DFT results

At the HSE06 on r2SCAN geometries level, an O atom (bonded to 2 In and 2 Zn; 3.28 Å from the defect) at an O vacancy holding one H (charge +1; as H on metal; the missing O was bonded to 3 In; nearest metals In at 1.9 Å, In at 2.0 Å, In at 2.1 Å, Zn at 3.5 Å and In at 3.5 Å) in amorphous In-Zn-O with In:Zn = 5:1 (remark: such values missed their lab check; a learned potential made the glass) shows a ¹⁷O quadrupole coupling constant (C_Q) of 2.30 MHz. According to harmonic transition-state theory on optB88-vdW//rev-vdW-DF2, the elementary step SiCl3OC(CH3)(CHC(CH3)(O))* → SiCl3* + acac* on Ni/Si-terminated NiSi(010), axis setting b < a < c (acac: acetylacetonate) (remark: the same calculation in rev-vdW-DF2 missed its lab check on barriers; a lower, chelated state may have been missed; the path may rise further; only an estimate, as no saddle converged) has a 200 °C forward rate constant, log10(k/s⁻¹) of 7.9, a 300 °C forward rate constant, log10(k/s⁻¹) of 8.8 and a 400 °C forward rate constant, log10(k/s⁻¹) of 9.4. According to LAK on r2SCAN geometries, InAs (F-43m) with F on 3.12% of the As sites (5.6×10²⁰ cm⁻³) (periodic array of neutral dopants, at the undoped r2SCAN+rVV10 lattice, site symmetry mm2, no spin-orbit coupling) (remark: not checked against measurements; other states lie between the host-like edges) has a computed bandgap shift upon doping, measured between the host-like band edges of 0.313 eV. According to PBEsol on r2SCAN geometries, Sn solute in rhodium aluminide (RhAl) (Pm-3m) (rich limits set by the pure elements or spontaneous vacancies, ignoring other compounds) (remark: the same calculation in r2SCAN missed its lab check; may not be converged with the cell's size; this route is in doubt) has an equilibrium Ea for Rh-vacancy-assisted diffusion from the ground-state site, Rh-rich of 9.75 eV and an equilibrium Ea for Rh-vacancy-assisted diffusion from the ground-state site, Al-rich of 3.94 eV. According to DD-RSH-CAM, silicon at an interstitial site (Si_i) in ordered In0.25Al0.75As (P-43m) (an ordered alloy) (remark: a charge may not be stable; a lower state may be missing; a further charge may be stable; this method missed its lab check) has a lowest stable charge state of -2 e. At the rev-vdW-DF2 level, the band of the bend of OH bonded to Si (the higher in wavenumber of 2 such; one mode per cell) at the reacting site before the step O-Ru(C5H5)* + H2O → O-Ru(OH)* + CpH (earlier: RuCp2 binds at O-H and loses Cp as CpH) on Q³ α-cristobalite SiO2(101) surface (4.9 SiOH nm⁻²) (1.6 nm² cell) (remark: such values missed their lab check in r2SCAN+rVV10) shows a harm. freq. of 1037 1/cm. At the ωB97M-V/SMD//B3LYP-D4 level, the third transition state in the aqueous cleavage of the Si-Ge bond of Si(GeH3)(OH)2-GeH3 (a cluster model of SiGe) by HF2⁻ (1 further explicit water, etchant at 1 mol/L, associative path; at this point: 2 H transfers) shows a partial charge on the central Si from IAO population analysis of 1.60 e and a leaving-germanium IAO charge of -0.19 e. At the HSE06 on r2SCAN geometries level, a Ga atom (bonded to 5 O; 2.30 Å from the defect) at an O vacancy holding two H (charge +2; as one H on metal and a hydroxyl; the missing O was bonded to 2 Ga and 1 Zn; nearest metals Ga at 1.8 Å, Ga at 1.9 Å, Zn at 2.6 Å, Ga at 2.9 Å and Ga at 3.7 Å) in a-In–Ga–Zn–O with cation ratio In:Ga:Zn = 1:4:1 (remark: such values missed their lab check; a learned potential made the glass) shows a ⁷¹Ga quadrupolar coupling constant C_Q of 10.7 MHz.